Task: estimate the DFT-HSE06 result for CdGa2SiO6 (C2/c).
Answer: theoretical band-gap energy 4.01 eV